bare ruthenium(0001), reaction [CHO2]* + Ru(tmm)(CO)3 → [CHO2]Ru(tmm)(CO)2* + CO (Ru(tmm)(CO)3 = tricarbonyl(trimethylenemethane)ruthenium) at a full inhibitor layer of HCOOH (bound by HCOOH → CHO2* + ½ H2; 7.6 per nm²), 1.57 nm² of surface per supercell by rev-vdW-DF2//r2SCAN+rVV10 (remark: not checked against measurements; an unconfirmed saddle) → ΔE‡ relative to the separated reactants 1.87 eV, activation barrier from the adsorbed state 2.37 eV